{"formula": "BaSrAgIn", "sg": "Amm2, orthorhombic", "xc": "DFT-r2SCAN", "reflectance (λ = 450 nm) [%]": 43, "reflectance (λ = 550 nm) [%]": 50, "reflectance (λ = 633 nm) [%]": 54, "reflectance (λ = 650 nm) [%]": 55}
{"formula": "Pd₇CuSb₂", "sg": "I4/mmm, tetragonal", "xc": "DFT-r2SCAN", "reflectance (λ = 450 nm) [%]": 53, "reflectance (λ = 550 nm) [%]": 58, "reflectance (λ = 633 nm) [%]": 59, "reflectance (λ = 650 nm) [%]": 59}
{"formula": "Nb₂Co₂Pd", "sg": "P4/mbm, tetragonal", "xc": "DFT-r2SCAN", "reflectance (λ = 450 nm) [%]": 57, "reflectance (λ = 550 nm) [%]": 54, "reflectance (λ = 633 nm) [%]": 55, "reflectance (λ = 650 nm) [%]": 55}
{"formula": "Sc₂PtCu₂", "sg": "Immm, orthorhombic", "xc": "DFT-r2SCAN", "reflectance (λ = 450 nm) [%]": 41, "reflectance (λ = 550 nm) [%]": 49, "reflectance (λ = 633 nm) [%]": 56, "reflectance (λ = 650 nm) [%]": 57}
{"formula": "MnPaGe₂O₈", "sg": "I-4m2, tetragonal", "xc": "r²SCAN+U", "reflectance (λ = 450 nm) [%]": 12, "reflectance (λ = 550 nm) [%]": 10, "reflectance (λ = 633 nm) [%]": 9, "reflectance (λ = 650 nm) [%]": 9}
{"formula": "YSc₃Pd₂", "sg": "Pmc2₁, orthorhombic", "xc": "DFT-r2SCAN", "reflectance (λ = 450 nm) [%]": 42, "reflectance (λ = 550 nm) [%]": 47, "reflectance (λ = 633 nm) [%]": 54, "reflectance (λ = 650 nm) [%]": 55}
{"formula": "BaBi₄O₆Br₂", "sg": "I4/mmm, tetragonal", "xc": "r²SCAN+rVV10", "reflectance (λ = 450 nm) [%]": 21, "reflectance (λ = 550 nm) [%]": 21, "reflectance (λ = 633 nm) [%]": 20, "reflectance (λ = 650 nm) [%]": 20}
{"formula": "Ti2RhGe2", "sg": "C2/m", "xc": "DFT-r2SCAN", "reflectance (λ = 450 nm) [%]": 47, "reflectance (λ = 550 nm) [%]": 51, "reflectance (λ = 633 nm) [%]": 53, "reflectance (λ = 650 nm) [%]": 54}
{"formula": "SnMoO₄", "sg": "I4₁md, tetragonal", "xc": "DFT-r2SCAN", "reflectance (λ = 450 nm) [%]": 17, "reflectance (λ = 550 nm) [%]": 13, "reflectance (λ = 633 nm) [%]": 9, "reflectance (λ = 650 nm) [%]": 9}
{"formula": "ZrInAl₂", "sg": "P4/mmm, tetragonal", "xc": "DFT-r2SCAN", "reflectance (λ = 450 nm) [%]": 52, "reflectance (λ = 550 nm) [%]": 48, "reflectance (λ = 633 nm) [%]": 44, "reflectance (λ = 650 nm) [%]": 46}
{"formula": "Mo2P3", "sg": "C2/m", "xc": "DFT-r2SCAN", "reflectance (λ = 450 nm) [%]": 42, "reflectance (λ = 550 nm) [%]": 42, "reflectance (λ = 633 nm) [%]": 45, "reflectance (λ = 650 nm) [%]": 45}
{"formula": "YAm₂O₆", "sg": "Immm, orthorhombic", "xc": "DFT-r2SCAN", "reflectance (λ = 450 nm) [%]": 15, "reflectance (λ = 550 nm) [%]": 11, "reflectance (λ = 633 nm) [%]": 16, "reflectance (λ = 650 nm) [%]": 16}